With r²SCAN, we obtain for LuNiGe3 (Cmmm) (c < a < b setting) an a of 4.040 Å, a lattice parameter b of 21.348 Å and a c of 4.017 Å.
Calculations on an O atom (neighbours Ga at 1.81 Å (which has 4 O), Zn at 2.11 Å (4 O), In at 2.24 Å (4 O), In at 2.49 Å (5 O); 2.14 Å from the defect) at an O vacancy (charge +2; the missing O was bonded to 2 In and 1 Ga; nearest metals In at 2.2 Å, Ga at 2.3 Å, In at 2.4 Å, In at 3.3 Å and Ga at 3.6 Å) in low-density a-InGaZnO4 model with ρ = 5.53 g·cm⁻³ with HSE06 on r2SCAN geometries (remark: such values missed their lab check; a learned potential made the glass) yield a ¹⁷O quadrupole coupling C_Q (eQV_zz/h) of 3.73 MHz and an EFG asymmetry parameter η of 0.51.
With PBE0-D3(BJ) on r2SCAN+rVV10 geometries, we obtain for the reaction Si-CH3 + HCl → Si-Cl + CH4 of one molecule with one Si-CH3 bond in amorphous SiC:H with a hydrogen content of 42 at.% (simulation cell Si40C44H60) (at one 1.89 Å bond picked as typical, with the attacked Si bonded to 3 C and 1 Si, and the leaving C to 3 H and 1 Si at angles of 107°, 107° and 119° to the bond) (remark: not checked against measurements; the glass is a bond-switching model) a ΔE(free molecule + empty glass → pre-reaction complex) of -0.53 eV.
Calculations on a C atom (in C14H17Ru; bonded to H, 2 C and Ru; one of 4 alike) of reacted Ru(EtCp)2 (split into C14H17Ru (on Al and Ru) and H (on Ru)) on clean RuAl(110) slab (at a coverage of 1.00/nm²) with r2SCAN ΔSCF on r2SCAN+rVV10 geometries (remark: its lab check passed, but had no case like this; other products may be lower) yield a C 1s core-level binding energy relative to EF (calibrated against one experimental peak) of 284.05 eV.
Calculations on the aqueous cleavage of the Si-O bond of Si(OSi(OH)3)F2-OSi(OH)3 (a cluster model of SiO2) by H3PO4 (3 additional explicit water molecules, 1 M etchant, associative pathway, not the lowest path found) with r2SCAN-D4/SMD//B3LYP-D4 (remark: this method missed its lab check) yield an effective activation Gibbs energy at 25 °C (maximum rise above the lowest preceding minimum, reactants included) of 42.1 kJ/mol.
Calculations on EtI adsorbed on dried amorphous SiO2, with strained, exposed Si and 1.4 free OH per nm² (adsorbed without dissociation, 0.69/nm²) with rev-vdW-DF2//r2SCAN+rVV10 (remark: the same calculation in r2SCAN+rVV10 missed its lab check; one small patch, and a learned potential made the glass; the surface is metastable, as it has a lower form) yield an adsorbate binding energy Eb (more negative = stronger binding) of -0.58 eV.
With transition-state theory on HSE06-D3(BJ)//r2SCAN+rVV10, we obtain for tricarbonyl(trimethylenemethane)ruthenium adsorbed on a full inhibitor layer of (dimethylamino)trimethylsilane (bound by SiMe3(NMe2) + H* → SiC3H9* + C2H7N; 3.0 per nm²), less one molecule per cell, on hydroxylated ZrO2(-111) in the monoclinic phase, with 4.5 bridging OH/nm² (A = 1.33 nm² per cell) (remark: not checked against measurements; with estimated vibrations) an activation energy for molecular desorption from the Arrhenius equation at 250 °C of 0.85 eV, a log10 of the rate constant for non-dissociative desorption in s⁻¹ at 150 °C of 7.3, a log10 of the rate constant for non-dissociative desorption in s⁻¹ at 250 °C of 9.3 and a log10 of the rate constant for non-dissociative desorption in s⁻¹ at 350 °C of 10.6.
With PBEsol ΔSCF on r2SCAN+rVV10 geometries, we obtain for an F atom (bonded to Hf of the surface) of reacted hexafluorobutadiene (split into C4F5 (on Hf and O) and F (on Hf)) on pristine (-111) facet of m-HfO2 (at a coverage of 0.76/nm²) (remark: not checked against measurements; other products may be lower) a ΔBE(F 1s) vs. F bonded to C at 1.35 Å in C4F6(g) of -4.89 eV.
Calculations on the tetragonal polymorph of Hf0.5Zr0.5O2 (P42/nmc) with 6.25% of its cation sites taken by La and 6.25% by Ta (zero stress, one Hf14Zr14La2Ta2O64 special quasirandom structure (SQS)) with HSE06 (remark: the same calculation in r2SCAN+rVV10 missed its lab check) yield a direction-averaged clamped-strain static permittivity of 51.9, a smallest principal component of the clamped static dielectric tensor of 22.2, an intermediate principal clamped static permittivity ε^S of 61.7 and a highest principal static k value at fixed strain of 71.7.
With ωB97M-V//r2SCAN+rVV10, we obtain for the etch step (*Si)2(*SiH)SiH + HF(g) → (*Si)(*SiH)SiHF + *SiH (HF breaking the Si-Si back bond) on Si(100)-(2×1), with one H on each dimer atom (1.18 nm² cell) (remark: not checked against measurements) a ΔE_ads before reaction (negative if bound) of -0.21 eV and a reaction energy ΔEr from the isolated reactants to the product of -0.53 eV.
With CCSD(T)//PBE0-D3(BJ), we obtain for the gas-phase reaction GaBr3 + HF → GaFBr2 + HBr a ΔH_rxn at 298 K of 44.6 kJ/mol.
With r2SCAN+rVV10, we obtain for Be-doped wurtzite ZnO with Be on 8.33% of cation sites (fully relaxed, single Zn44Be4O48 SQS, single domain) (remark: not checked against measurements) a piezoelectric coefficient e33 of 1.29 C m⁻², a piezoelectric coefficient e31 of -0.65 C m⁻², a piezoelectric coefficient e15 of -0.51 C m⁻² and a substrate-clamped piezoelectric coefficient (e31,f) of -1.30 C m⁻².